Calculated properties

C2 Ge3 Pb2 Si3 (space group Imm2) was studied in GGA-PBE, where its ρ equals 6.024 g cm⁻³, its mean nearest-neighbor separation equals 2.239 Å, its lattice parameter along the a axis equals 3.119 Å, its length of lattice vector b equals 3.238 Å, its length of lattice vector c equals 40.43 Å and its first-shell ⟨d⟩ at the Pb site equals 2.872 Å. Within GGA-PBEsol, a 2D sheet of Cd2 Cl1 P1 (ΔL/L$_{0}$ = +2.4% along the in-plane direction orthogonal to a shortest lattice vector, other dimensions clamped) is found to have a calculated bandgap of 0.00 eV.